With r²SCAN, we obtain for DyV6Sn6 intermetallic (P6/mmm, no. 191) an energy of formation of -0.26 eV/atom. With r²SCAN, we obtain for Ti2Zn2Al intermetallic (Cmmm, no. 65) an energy of formation of -0.33 eV/atom. With r2SCAN+rVV10, we obtain for Y8P3Te3Se (R-3m, no. 166) a unscreened plasma energy of free electrons of 2.30 eV, a least unscreened plasma energy over polarisations of 1.55 eV, a lowest plasmon of 16.09 eV, a sunlight absorbed by an opaque piece of 58 %, a daylight through a 10 nm film of 55 % and a width of hyperbolic range of 0.00 eV. With r²SCAN, we obtain for scandium gallium aluminum oxide (Sc4GaAlO) (Cmcm, no. 63) a volume of 18.9 Å³/atom. Calculations on SrZnSn2 intermetallic (P21/m, no. 11) with r²SCAN yield a plasma frequency of 4.49 eV, a rms Fermi velocity of 9.49 ×10⁵ m/s, a resistivity times mean free path of 25.1 ×10⁻¹⁶ Ω m², a lowest plasma frequency of 2.54 eV, a highest plasma frequency of 5.46 eV and a resistivity times mean free path along best axis of 18.9 ×10⁻¹⁶ Ω m². Calculations on ytterbium niobium oxide (YbNb3O6) (P6322, no. 182) with r²SCAN yield a sizes of spin moments (with spin-orbit coupling, Yb) of 0.49 μB. Calculations on L12 GaNi3 with r²SCAN yield a plasma frequency of 4.29 eV, a rms Fermi velocity of 3.96 ×10⁵ m/s, a resistivity times mean free path of 11.8 ×10⁻¹⁶ Ω m² and a spin polarisation of current of 4 %. With r²SCAN, we obtain for CaIn7 intermetallic (Fm-3m, no. 225) an energy of formation of -0.19 eV/atom.